First-principles data

Compound  Space group  Case  Theory  Remark  Cleaving energy [J/m^2]
Te2V  R3m, no. 160  2D sheet, number of layers: 1  r²SCAN+D3(BJ)  -  0.41
NaTaOCl4  C2/m  sheet, 2 layers  MACE-MPA-0+D3(BJ) (machine-learned potential)  doubtful: the cells may differ in a second way, such as a distortion that only some of them made, so their differences needn't come from the stated change  0.05
Sn2HfSiO6  R3  sheet, 2 layers  r²SCAN+rVV10  -  0.27
ordered W0.5Mo0.5SeTe  Cm, no. 8  2D sheet, number of layers: 1  r²SCAN+D3(BJ)  -  0.42